DFT results

| Compound | System | Functional | Remark | ¹⁷O quadrupolar coupling constant C_Q [MHz] | ηQ |
|---|---|---|---|---|---|
| amorphous InGaZnO4 with a low mass density of 5.24 g cm⁻³ | O atom (neighbours Zn at 1.90 Å (which has 3 O), Zn at 1.90 Å (3 O), Zn at 1.95 Å (4 O); 2.81 Å from the defect) at an O vacancy holding one H (charge +1; as H on metal; the missing O was bonded to 1 In and 2 Zn; nearest metals In at 1.9 Å, Zn at 2.2 Å, Zn at 2.3 Å, Zn at 3.3 Å and In at 4.1 Å) | LAK on r2SCAN geometries | such values missed their lab check; a learned potential made the glass; includes a lasting rearrangement of the glass | 5.00 | 0.52 |